First-principles data

## MgTe (space group Fm-3m, cubic)
r²SCAN results
strong-absorption onset (α = 10 μm⁻¹): 3.008 eV
optical reflectivity at a wavelength of 589 nm: 26.12 %
real refractive index (589 nm): 3.091
extinction coefficient at 589 nm: 0.000
real refractive index (193 nm): 1.704
extinction coefficient at 193 nm: 2.777

## Nb2Pt3 (space group Immm, orthorhombic)
PET-MAD-S 1.6 (machine-learned potential) results
remark: without LO-TO splitting
maximum zone-center phonon frequency (no LO-TO splitting): 207 cm^-1

## Fe4PtNi (space group Cmmm, orthorhombic), biaxial ε_∥ = -0.8%, (001) plane
r²SCAN results
mean density of states in a window of roughly ±0.2 eV centred on E_F: 0.757 states/eV per atom
spin polarization around the Fermi energy: -63.77 %
highest spin moment of any atom: 2.916 μ_B

## Ac4SiGeI4 (space group P2/m, monoclinic)
rev-vdW-DF2 results
shortest center-to-vertex distance in the Ac coordination polyhedron: 3.177 Å
longest Ac bond length in the first coordination shell: 3.413 Å